{"compound": "amorphous-phase InGaZnO4", "system": "O atom (bonded to 3 Ga; 3.14 Å from the defect) at interstitial H (charge +1; as a hydroxyl; nearest metals Ga at 2.5 Å, Zn at 2.5 Å, Zn at 2.5 Å, Zn at 2.6 Å and Ga at 3.0 Å)", "method": "r²SCAN", "remark": "not checked against measurements; a learned potential made the glass; without the cell's charged background, about 0.2 eV higher per unit of positive charge; with the core hole its sign may differ", "initial-state ΔBE(O 1s) vs. the O mean in the defect-free film [eV]": 0.60, "O 1s BE shift (initial state only, same atom, defective minus pristine) [eV]": 0.14}